SiHF2 adsorbed on Rh(211)
functional: rev-vdW-DF2
remark: this method missed its lab check; some starts fell apart, so it may be short-lived
formation energy relative to HF(g), SiH4(g) and H2(g): -3.61 eV

fluorine substituting for oxygen in amorphous indium gallium zinc oxide (In:Ga:Zn = 3:1:2), site average, E_F at the conduction-band edge, referenced to ½F2 and ½O2
functional: HSE06 (relaxed in HSE06)
remark: a learned potential made the glass; not checked against measurements; some sites trap no further electrons
energy of formation for charge state +1: -0.98 eV